Compound, Symmetry, Case, Method, Remark, Result
antipolar o-ZrO₂ (Pbca) with Si substituted at 6.25% of the cation sites, -, "epitaxial constraint: polar phase (111), biaxial strain -2%, orientation of lowest energy for this phase, 1 SQS, Zr₃₀Si₂O₆₄", LDA, not checked against measurements, shortest pseudocubic lattice parameter 4.955 Å; intermediate pseudocubic lattice parameter 5.014 Å; largest pseudocubic lattice parameter 5.148 Å
indium gallium zinc oxide, R3m, "niobium substituting for indium, modeled as ordered, q = +2 defects at 1E20/cm³, 300 K, single-mode relaxation-time approximation, no phonon scattering by electrons or holes", HSE06 (partly with r2SCAN force constants) + T-matrix and Boltzmann transport, "the same calculation in r2SCAN missed its lab check on dopants that give free carriers; the defect's scattering is probably a little low; the change in the bonds probably reaches beyond the atoms calculated; the real, disordered material conducts heat much less well", frequency below which phonons carry 50% of the heat 1.4 THz; phonon mean free path (MFP) at which cumulative κ reaches 50% of the total 210 nm
bare NiAl(110), -, "surface Al atom (bonded to 6 Ni and 2 Al, and to N of the adsorbate; 0.2 Å above the adsorbate-free surface's top heavy atom) beside intact adsorbed NH3, coverage 1.08 per nm²", RPBE ΔSCF on r2SCAN+rVV10 geometries, "its lab check passed, but had no case like this", Al 2p3/2 core-level shift with respect to the substrate line 0.36 eV
dinickel silicide, Pnma, Ni-rich by 0.2 at.%, PBEsol + transition-state theory with r2SCAN vibrations, the same calculation in r2SCAN missed its lab check on diffusion in compounds; a lower path may exist, "-d ln D/d(1/kBT) at 300 °C, D being the net-transport (not tracer) diffusivity of Ni along b 1.93 eV; log₁₀ of the b-axis Ni diffusivity for net mass transport (not the tracer diffusivity) in cm²/s at 100 °C -28.9; log₁₀ of the b-axis Ni diffusivity for net mass transport (not the tracer diffusivity) in cm²/s at 300 °C -20.8; log₁₀ of the b-axis Ni diffusivity for net mass transport (not the tracer diffusivity) in cm²/s at 400 °C -18.2"
reaction of adsorbed Mo(NH)F₂ with adsorbed H to produce adsorbed Mo(NH)F and HF on the Mo/N-terminated (001) surface of β-Mo₂N, -, -, optB88-vdW//rev-vdW-DF2, the same calculation in rev-vdW-DF2 missed its lab check, activation energy relative to the separately adsorbed reactants 1.54 eV
EtCOOH adsorbed on amorphous SiO2 with 4.1 OH per nm², -, "coverage 0.69 per nm², intact", r2SCAN+rVV10, "one small patch, and a learned potential made the glass; the surface is metastable, as it has a lower form", net QTAIM charge of the adsorbate 0.01 e; adsorption-induced vacuum level shift 0.04 eV
bare TiN(100) surface, -, "inhibitor layer of pivalic acid (bound by tBuCOOH → C5H9O2* + ½ H2), lateral cell area: 1.78 nm²", RPBE//r2SCAN+rVV10, r2SCAN+rVV10 missed its lab check on layers' densities and losses; its electronic state is in doubt, incremental reaction energy per molecule from 0 to 0.6 molecules per nm² -1.48 eV; incremental reaction energy per molecule from 0.6 to 1.1 molecules per nm² -1.40 eV; incremental reaction energy per molecule from 1.1 to 1.7 molecules per nm² -1.16 eV; incremental reaction energy per molecule from 1.7 to 2.2 molecules per nm² -1.42 eV; incremental reaction energy per molecule from 2.2 to 2.8 molecules per nm² -1.23 eV; incremental reaction energy per molecule from 2.8 to 3.4 molecules per nm² 0.70 eV
an isolated pair of neutral Si and Rh atoms, -, "lowest electronic state found, relative to the separate atoms", scalar-relativistic LDA, not checked against measurements, interaction energy ΔE_int at 1.8 Å -5.126 eV; interaction energy ΔE_int at 2 Å -5.956 eV
diamond cubic silicon, Fd3̄m, "germanium-vacancy complex, charge -1, spin 3/2, about C3v symmetry, nucleus: Si with 4 Si at 2.36 to 2.37 Å, 6.54 Å from the atom with the most spin, mean of 3 alike", r2SCAN on HSE06 geometries, the ground state is unsure, spin density integrated over the atom's Voronoi cell 0.030 electrons
SiH3Cl adsorbed on bare C54-TiSi2(001), -, "coverage 0.64 per nm², intact", RPBE, "not checked against measurements; the thin slab distorts; the surface is metastable, as it has a lower form; at best metastable, as a reacted form is lower in r2SCAN+rVV10", adsorption energy (negative if bound) -0.47 eV
gas-phase reaction BiBr3 → BiBr2 + Br, -, -, a collision-limit estimate on CCSD(T)//PBE0-D3(BJ), not checked against measurements, log10 of an upper bound on the high-pressure rate constant in s⁻¹ at 200 °C -9.6; log10 of an upper bound on the high-pressure rate constant in s⁻¹ at 300 °C -4.9; log10 of an upper bound on the high-pressure rate constant in s⁻¹ at 400 °C -1.7
"NH₂/NH-terminated amorphous Si₃N₄ (4.3 NH₂/nm², 4.3 NH/nm²)", -, "reaction Si(OH)(OtBu)3 → C12H27O4Si* + H* (by O-H scission, opening one of the surface's Si-N bonds; Si(OH)(OtBu)3 = tris(tert-butoxy)(hydroxy)silane), surface cell area 1.16 nm², p = 10 Pa", transition-state theory on rev-vdW-DF2//r2SCAN+rVV10, this method missed its lab check on sticking probabilities; a lower path may exist; crowded by its periodic images; its edge-sharing tetrahedra may be unusually reactive; one patch of a glass that a learned potential made; the slab has a lower form, "Arrhenius parameter Ea for the rate constant from the adsorbed state at 250 °C 0.83 eV; log10 of the forward rate constant from the adsorbed state (s⁻¹) at 250 °C 4.6; log kb (base 10, backward reaction, s⁻¹) at 250 °C 2.3; log10(r_fwd / s⁻¹) per site at 250 °C, reverse reaction neglected 0.9"
appearance of Br⁺ from gaseous HfCl₂Br under electron impact (co-products: HfCl₂ + 2 e⁻), -, -, r2SCAN-D4//ωB97X-D3(BJ), not checked against measurements, thermodynamic threshold energy at 0 K 16.56 eV
gas-phase dissociation Ir(allyl)(CO) → Ir(allyl) + CO, -, -, B2GP-PLYP-D3(BJ)//ωB97X-D3(BJ), not checked against measurements, bond dissociation energy D_0 2.70 eV
w-aluminum nitride, -, sulfur substituting for nitrogen, HSE06, a less sure level; may be too shallow; the host's gap may be too narrow; this method missed its lab check, (+/0) charge transition level above the VBM 5.31 eV; (+/0) charge transition level below the CBM 0.29 eV
Zn diffusion in bulk fcc Cu, -, -, RPBE, the same calculation in r2SCAN missed its lab check, Zn–V pair migration energy (Cu sites) 0.70 eV